| Crystal | Space group | Case | Functional | Remark | Result | expt. |
|---|---|---|---|---|---|---|
| GeBiSbTe4 | R3m | freestanding sheet, 1 layer | LDA | doubtful | ionization energy 4.93 eV | - |
| PtSeTe | P3m1 | bromine replacing tellurium, 1 in 9 | PBEsol | - | substitution energy 0.55 eV | - |
| Al3As2P | Cc | - | PET-OMat-S (machine-learned potential) | - | longitudinal speed of sound in a polycrystal 6.309 km/s; transverse speed of sound in a polycrystal 3.611 km/s; elastic Debye temperature 422.5 K | - |
| rh-In2O3 | - | silicon replacing indium, 1 in 12 | r2SCAN+rVV10 | - | substitution energy -0.69 eV | - |
| TiNbC2 | P4/mmm | (110) slab, 8.8 Å film | r²SCAN | - | surface energy 1.55 J/m² | - |
| InGa2N3 | Cmc21 | (100) slab, 9.9 Å film | PBEsol | - | mean distance to the nearest neighbour 1.932 Å; distance between the film's outermost nuclei 8.509 Å; shortest distance between two atoms 1.834 Å | - |
| BaH2 | Pnma | - | PBE0 | - | theoretical widest gap near the Fermi level 4.516 eV; theoretical gap between filled and empty levels 4.516 eV | - |
| HfAl | P-6m2 | (11-20) slab, 10.7 Å film | RPBE | - | density of states within about 0.2 eV of the Fermi level 0.634 states/eV per atom | - |
| BiSbTe3 | C2/m | sheet, 1 layer | PET-MAD-S 1.6+D3(BJ) (machine-learned potential) | - | cleavage energy 0.34 J/m² | - |
| B2PN | P-4m2 | O substituting for P, 1 in 8 | B3LYP | - | theoretical gap between filled and empty levels 0.000 eV | - |
| CrFeNiCu | P4mm | - | PET-OMat-S (machine-learned potential) | - | volume 11.4 Å³ per atom | - |
| HP3-SiS2 | - | (110) slab, 9.5 Å film | MS2 | - | ionization energy 6.94 eV | - |
| PdNiGe2 | P21/m | (010) slab, 5.3 Å film | PET-OMat-S (machine-learned potential) | - | surface energy 1.09 J/m² | - |
| ZnCd2Mn3Te6 | P312 | - | LDA | not the ground state; doubtful: it includes the strain energy of another functional's geometry | energy of mixing from CdMnTe2 and ZnMnTe2 in the P312 structure 15.32 meV/atom | - |
| PtCoOSe | R3m | (11-20) slab, 7.9 Å film | revPBE | doubtful: it includes the strain energy of another functional's geometry | surface energy 0.36 J/m² | - |
| RuIr2Si6 | I4/mmm | - | PBEsol | - | formation energy -0.45 eV per atom | - |
| W2MoN3 | Amm2 | neutral vacant tungsten site (site 2 of 2), 30-atom cell, from the pure elements | r²SCAN | - | formation energy -2.72 eV | - |
| VW3Si8 | Immm | (010) surface, 7.9 Å film | PBE | - | density of states within about 0.2 eV of the Fermi level 0.692 states/eV per atom | - |
| GeAs | I4mm | - | PET-MAD-S 1.6 (machine-learned potential) | - | formation energy 0.10 eV per atom | - |
| Sc2O3 | R-3c | - | PBE0 | - | theoretical band gap 6.84 eV | Sc2O3 (Ia-3): band gap 5.7 eV |
| SiSeS | - | freestanding sheet | r²SCAN | - | formation energy -0.63 eV per atom | - |
| α-Ga2O3 | R-3c | (0001) surface, 9.0 Å film | SCAN | - | theoretical band gap 3.40 eV | bulk Ga2O3 (α, corundum, R-3c): band gap 5.1 eV |
| TiTaAlC | P-3m1 | neutral aluminum antisite on the carbon site (next to 6 Ti), 32-atom cell, from the pure elements | MACE-MPA-0 (machine-learned potential) | - | formation energy 5.76 eV | - |
| GeSiN2O | Cm | - | PBE | - | lattice constant a 5.673 Å; lattice constant b 9.165 Å; lattice constant c 5.033 Å | - |